First-principles data

compound, method, remark, n-type Schottky barrier [eV], p-type Schottky barrier [eV]
hexagonal La(0001)/tetragonal MgSiAs2(110), r2SCAN+rVV10 with HSE06 band edges, this method failed a lab check: a barrier's change between two metals on one substrate, 0.58, 1.17